DFT results

Crystal  Case  Theory  Remark  Quadrupole coupling C_Q of ⁷¹Ga [MHz]  Field-gradient asymmetry η
amorphous InGaZnO₄ with a low mass density of 4.75 g cm⁻³  Ga atom (neighbours O at 1.82, 1.83 and 1.85 Å; H at 1.62 Å; nearest metal Zn at 3.16 Å; 1.62 Å from the defect) at an O vacancy holding one H (charge -1; as H on metal; the missing O was bonded to 2 In and 1 Ga; nearest metals Ga at 1.7 Å, In at 1.9 Å, Ga at 3.3 Å, Zn at 3.6 Å and In at 3.7 Å)  HSE06 on r2SCAN geometries  such values missed their lab check; a learned potential made the glass; it may ionize in a larger cell; metals trap two of the electrons, and in HSE06 such forms are almost never as stable as charge +1  8.3  0.15